Simulation summary

Q: What does r2SCAN meta-GGA give for Al3CuAs2Se2 (001) [P-4m2] (remark: may be polar)?
A: The surface energy σ is 1.13 J m⁻².

Task: estimate the HSE06 hybrid DFT result for CdCaSi2P4 [Pc].
Answer: formation energy -0.45 eV atom⁻¹

Q: What does r2SCAN meta-GGA give for ZrSc4N4 (10-14) [R-3m]?
A: The work function φ is 2.73 eV.

Task: estimate the HSE06 hybrid DFT result for LaCa3Sb3 [R-3].
Answer: computed bandgap energy 0.71 eV

Task: estimate the r2SCAN+rVV10 result for KS9 [C2].
Answer: volume 27.4 Å3/atom

Q: What does r2SCAN meta-GGA give for Nb4CuNa3O12 [P-1]?
A: The K0 is 84 GPa.

Q: What does optB86b-vdW give for Sn2O3 [R-3]?
A: The formation energy is -1.60 eV atom⁻¹.

Task: estimate the r2SCAN meta-GGA result for Ti3MnO6 [R3].
Answer: density 4.65 g/cm3, energy above the convex hull of competing phases 20 meV per atom, cohesion energy 6.41 eV atom⁻¹ and DOS(EF) 0.22 per eV per atom

Task: estimate the r2SCAN+rVV10 result for a (110)-oriented surface of rubidium niobate (RbNbO3) [Pm-3m].
Answer: surface energy σ 1.04 J m⁻²

Q: What does r2SCAN+rVV10 give for In3AsTe3 [I-43m]?
A: The volume is 33.6 Å3/atom.

Task: estimate the r2SCAN, against HSE06's band edges result for a Tl dopant on a Pb site (Tl_Pb) in lead uranate (PbUO4) [Pbcm].
Answer: donor level below the CBM 2.21 eV, dopant acceptor level above the VBM 0.93 eV and trap depth of the deepest defect level, relative to the nearest band edge 0.93 eV

Task: estimate the RPBE result for Al4NiCoLaCa (001) [P21/m] (remark: on (001), next to Al, Ca and La).
Answer: RPBE activation energy for N2 dissociation from the gas phase 0.42 eV, dissociation barrier of adsorbed N2 (RPBE) 0.94 eV, RPBE transition-state energy for N2 dissociation 0.42 eV and DFT-RPBE energy of side-by-side N2 dissociation products -0.98 eV